Crystal & Symmetry & Case & Functional & Calculated energy gap [eV] \\
\hline
(010)-oriented AuAg4In surface & #65 & 12.5 Å film & HSE06 & 0.0 \\
(110)-oriented Sc2SbTe surface & #123 & 8.7 Å film & BEEF-vdW & 0.0 \\
(001)-oriented Sc2InN surface & #63 & 11.2 Å film & MS1 & 0.0 \\
FeSeS & #10 & - & HSE12s & 1.5 \\